Within LAK on r²SCAN geometries, cubic ZnS:I (F-43m) with I_S on 3.12% of S sites, 8.0×10²⁰ cm⁻³ (periodic dopants in the neutral charge state, lattice vectors of the r2SCAN-relaxed undoped host, spin-orbit effects omitted) (remark: the same calculation in HSE06 missed its lab check; the sampled k-points may miss some valleys) is found to have a Fermi energy measured from the top of the valence band of 4.081 eV, an increase in the optical absorption threshold energy of 1.007 eV, an electron Drude effective mass of 0.464 m0 and a bare plasma energy of 1.54 eV. Within TASK on r²SCAN geometries, In2O3 (Ia-3) at a substitutional Ce doping level of 1.9×10²¹/cm³ (6.25% of In positions) (neutral dopants periodically arranged on sites of symmetry 2 with 6-fold oxygen coordination, undoped lattice constants from r2SCAN, SOC omitted) (remark: the same calculation in HSE06 missed its lab check; another form is close in energy, and other methods may prefer it; dopant states pin the Fermi level, so the carrier count is an estimate) is found to have a Fermi energy measured from the top of the valence band of 3.740 eV, an increase in the optical absorption threshold energy of 1.089 eV, an electron Drude effective mass of 0.384 m0 and a bare plasma energy of 1.48 eV. bulk InAs (F-43m) in which 3.12% of the indium sites are occupied by zirconium (impurity density 5.6×10²⁰ cm⁻³) (periodic array of neutral dopants, at the undoped r2SCAN+rVV10 lattice, site symmetry 222, no spin-orbit coupling) was studied in TASK on r²SCAN geometries (remark: the same calculation in HSE06 missed its lab check; another form is close in energy, and other methods may prefer it; the band is ill-defined at some k-points; dopant states pin the Fermi level, so the carrier count is an estimate), where its Fermi energy measured from the top of the valence band equals 1.295 eV and its increase in the optical absorption threshold energy equals 0.655 eV. Within LAK on r²SCAN geometries, bulk InSb (F-43m) in which 1.56% of the indium sites are occupied by silicon (impurity density 2.3×10²⁰ cm⁻³) (periodic dopant array, charge state q = 0, cell fixed to the undoped r2SCAN+rVV10 lattice, no SOC) (remark: the same calculation in HSE06 missed its lab check; the band is ill-defined at some k-points; the sampled k-points may miss some valleys) is found to have a Fermi energy measured from the top of the valence band of 1.072 eV, an increase in the optical absorption threshold energy of 0.772 eV, an electron Drude effective mass of 0.165 m0 and a bare plasma energy of 1.37 eV. Within LAK on r²SCAN geometries, Si3Ge (P-4m2) doped with arsenic to 3.8×10²⁰ cm⁻³ (1.04% of the silicon sites) (ordered alloy host, neutral periodic dopants, site surrounded by 2 Si and 2 Ge, undoped r2SCAN lattice kept, Wyckoff site symmetry mm2, no SOC) (remark: the same calculation in HSE06 missed its lab check; another form is close in energy, and other methods may prefer it; the sampled k-points may miss some valleys) is found to have a Fermi energy measured from the top of the valence band of 1.177 eV, an electron Drude effective mass of 0.452 m0 and a bare plasma energy of 1.07 eV. wz-CdS (P6_3mc) with 2.78% Cl substitution on the S sublattice, 5.5×10²⁰ cm⁻³ (periodic dopant array, charge state q = 0, cell fixed to the undoped r2SCAN+rVV10 lattice, no SOC) was studied in LAK on r²SCAN geometries (remark: the same calculation in HSE06 missed its lab check), where its Fermi energy measured from the top of the valence band equals 2.838 eV, its increase in the optical absorption threshold energy equals 0.975 eV, its electron Drude effective mass equals 0.387 m0 and its bare plasma energy equals 1.41 eV. Within TASK on r²SCAN geometries, bulk BAs (F-43m) in which 1.56% of the boron sites are occupied by tin (impurity density 5.7×10²⁰ cm⁻³) (periodic dopants in the neutral charge state, lattice vectors of the r2SCAN-relaxed undoped host, spin-orbit effects omitted) (remark: the same calculation in HSE06 missed its lab check) is found to have a Fermi energy measured from the top of the valence band of 1.671 eV, an electron Drude effective mass of 0.316 m0 and a bare plasma energy of 1.58 eV. Within TASK on r²SCAN geometries, α-Ga2O3 (R-3c) with Ta on 3.12% of the Ga sites (1.3×10²¹ cm⁻³) (periodic array of neutral dopants, at the undoped r2SCAN lattice, site symmetry 1, no spin-orbit coupling) (remark: the same calculation in HSE06 missed its lab check; another form is close in energy, and other methods may prefer it; dopant states pin the Fermi level, so the carrier count is an estimate) is found to have a Fermi energy measured from the top of the valence band of 5.546 eV. wz-CdS (P6_3mc) with 1.39% Cl substitution on the S sublattice, 2.8×10²⁰ cm⁻³ (periodic dopant array, charge state q = 0, cell fixed to the undoped r2SCAN+rVV10 lattice, no SOC) was studied in r2SCAN (remark: the same calculation in HSE06 missed its lab check), where its Fermi energy measured from the top of the valence band equals 2.315 eV, its increase in the optical absorption threshold energy equals 0.746 eV, its electron Drude effective mass equals 0.307 m0 and its bare plasma energy equals 1.12 eV. Within r2SCAN, wurtzite CdS (P63mc) with Al on 6.25% of the Cd sites (1.2×10²¹ cm⁻³) (periodic array of neutral dopants, at the undoped r2SCAN+rVV10 lattice, no spin-orbit coupling) (remark: the same calculation in HSE06 missed its lab check; the Fermi level is uncertain) is found to have a Fermi energy measured from the top of the valence band of 2.892 eV and an increase in the optical absorption threshold energy of 1.462 eV. Within TASK on r²SCAN geometries, bulk GaSb (F-43m) in which 1.56% of the antimony sites are occupied by tellurium (impurity density 2.7×10²⁰ cm⁻³) (periodic dopant array, charge state q = 0, cell fixed to the undoped r2SCAN+rVV10 lattice, no SOC) (remark: the same calculation in HSE06 missed its lab check; the sampled k-points may miss some valleys) is found to have a Fermi energy measured from the top of the valence band of 1.322 eV, an increase in the optical absorption threshold energy of 0.450 eV, an electron Drude effective mass of 0.164 m0 and a bare plasma energy of 1.52 eV. Within LAK on r²SCAN geometries, Re-doped β-Ga2O3 (C2/m, 8.33% of Ga sites substituted, 3.2×10²¹ cm⁻³) (neutral impurity under periodic boundary conditions, site surrounded by 6 O, cell held at the undoped r2SCAN lattice, without spin-orbit coupling) (remark: the same calculation in HSE06 missed its lab check; the band is ill-defined, so it's taken as rigid; dopant states pin the Fermi level, so the carrier count is an estimate) is found to have a Fermi energy measured from the top of the valence band of 4.050 eV and an increase in the optical absorption threshold energy of 0.790 eV.